First-principles data

Compound, System, Theory, Remark, Maximum Gibbs energy rise from the reactants or any minimum to a later transition state at 80 °C [kJ mol⁻¹], log10 of the per-bond transition state theory rate in s⁻¹ at 80 °C in pure H2O, Maximum Gibbs energy rise from the reactants or any minimum to a later transition state at 160 °C [kJ mol⁻¹], log10 of the per-bond transition state theory rate in s⁻¹ at 160 °C in pure H2O
aqueous cleavage of the B-O bond of [B(OH)2F-OSiH3]⁻ (a cluster model of borosilicate glass) by water, "3 further explicit waters, in pure water, dissociative path", ωB97M-V/SMD//B3LYP-D4, this method missed its lab check; the change with temperature is unreliable, 73.0, 2.1, 85.6, 2.6